Calculated properties

bond scission of adsorbed C2H4 that gives CH2CH* and H* on molybdenum (110)
functional: optB88-vdW//rev-vdW-DF2
remark: not checked against measurements
ΔE_rxn (species adsorbed separately): -0.44 eV

c-[C(CH(CH3)2)CH2CH2CH(CH3)CHCH]* → c-[C(CH(CH3)2)CH2CH2C(CH3)CHCH]* + H* on Ru(10-11)
functional: optB88-vdW//rev-vdW-DF2
remark: not checked against measurements
ΔE_rxn (species adsorbed separately): -0.49 eV